Simulation summary

Compound & Symmetry & Functional & Result \\
\hline
VPd5Al & P4/mmm & r2SCAN & stiffness coefficient c11 237 GPa; stiffness coefficient c12 122 GPa; stiffness coefficient c13 131 GPa; stiffness coefficient c33 221 GPa; stiffness coefficient c44 85.6 GPa; stiffness coefficient c66 91.8 GPa \\
La3SbPN & P2_1/m & r2SCAN+rVV10 & interband imaginary permittivity ε″ at 0.5 eV 3.1; interband imaginary permittivity ε″ at 0.75 eV 2.7; interband imaginary permittivity ε″ at 1 eV 3.0; interband imaginary permittivity ε″ at 1.25 eV 3.4; interband imaginary permittivity ε″ at 1.5 eV 6.1; interband imaginary permittivity ε″ at 2 eV 7.7 \\
K3InF7 & Cm & r2SCAN & nearest-neighbour spacing d(F–F) 1.92 Å; In–F nearest-neighbor distance 2.05 Å; K–F nearest-neighbor distance 2.59 Å \\
CoMnO4 & P2/m & HSE06 & calculated smallest valence-to-conduction band separation at the same k-point 2.62 eV \\
Cu2CmO4 & I4_1/a & r2SCAN+U & average net Bader charge per Cu atom 1.17 e; mean net atomic charge of curium from Bader analysis 2.17 e; average net Bader charge per O atom -1.13 e \\
AgAu2O4 & I4_1/a & r2SCAN & net magnetic moment μ 0.1 Bohr magnetons per atom \\
Hg3Se2Br2 & C2/m & r2SCAN+SOC & SOC-induced valence-band spin splitting 0.00 meV; valence-band spin-splitting strength α_v 0.00 eV Å; conduction-electron spin splitting 0.00 meV; spin-splitting parameter α of the conduction band 0.00 eV Å \\
Ho3NTe3 & P21/c & r2SCAN+rVV10 & V/N 27 Å^3/atom \\